* KCoO2 (P4/nmm, no. 129): LDA+U (remark: not the ground state) largest on-site spin moment 2.995 μB
* FeAlF5 (Immm): MN15 largest on-site spin moment 3.762 μB
* YCrF6 (R-3), -4.5% biaxial strain in the (0001) plane, other dimensions held: WC largest on-site spin moment 2.691 μB
* La6IrO12 (R-3), +2.4% uniaxial strain along [0001]: r²SCANh largest on-site spin moment 1.461 μB, ΔE vs. the undeformed cell 4.232 meV atom⁻¹, uniaxial stress σ (positive in tension) 3.433 GPa